DFT results

Task: estimate the PBEsol result for CuAgLa<sub>2</sub>Si<sub>2</sub> [P-6m2] (ε_[0001] = +0.8%, uniaxial).
Answer: density of states within about 0.2 eV of the Fermi level 0.667 states/eV per atom, energy relative to the unstrained cell 0.388 meV/atom and uniaxial stress, positive in tension 0.638 GPa

Q: What does PBEsol give for CuAgLiS<sub>2</sub> [C2/m]?
A: The volume is 18.3 Å³ per atom.